Calculated properties

According to r2SCAN+rVV10, monoclinic Na$_3$Cu$_2$SiP$_3$ in #12 has a density of 3.41 g/cm³ and a cohesive energy of 3.41 eV/atom.